Computed values

When BaNiC2 [P4/mmm] is calculated with GGA-PBEsol, the net magnetization is 0.00 Bohr magnetons per atom.
We ran r²SCAN on protactinium [Pm-3n] and found that its net magnetization is 0.00 Bohr magnetons per atom.
We ran r²SCAN+rVV10 on VTe3 [Cmcm] and found that its net magnetization is 0.00 Bohr magnetons per atom.
When LaFe3O6 [C2] is calculated with r²SCAN, the net magnetization is 0.00 Bohr magnetons per atom.
When TaMoMn4 [F-43m] is calculated with r²SCAN, the net magnetization is 0.00 Bohr magnetons per atom.
When Os2Si [P63/mmc] is calculated with r²SCAN, the net magnetization is 0.00 Bohr magnetons per atom.
When Sr3NiO4 [Pmmm] is calculated with r²SCAN+U, the net magnetization is 0.00 Bohr magnetons per atom.
We ran r²SCAN+U on VF2 [P42/mnm] and found that its net magnetization is 0.00 Bohr magnetons per atom.
We ran HSE on TcAs4 [Cc] and found that its net magnetization is 0.00 Bohr magnetons per atom.
When MnNb11O12 [I4/mmm] is calculated with r²SCAN, the net magnetization is 0.00 Bohr magnetons per atom.
We ran r²SCAN on Mo3BN5 [P6_3/mmc] and found that its net magnetization is 0.00 Bohr magnetons per atom.
When Y2TiN2 [P6_3/mmc] is calculated with r²SCAN, the net magnetization is 0.27 Bohr magnetons per atom.
We ran r²SCAN on GaHfN [I4/mmm] and found that its net magnetization is 0.00 Bohr magnetons per atom.
When Ba3MoS6 [Cm] is calculated with r²SCAN, the net magnetization is 0.00 Bohr magnetons per atom.
When tantala [I4_1/amd] is calculated with r²SCAN, the net magnetization is 0.00 Bohr magnetons per atom.
We ran r²SCAN on BaMnSbSe4 [P4/nbm] and found that its net magnetization is 0.00 Bohr magnetons per atom.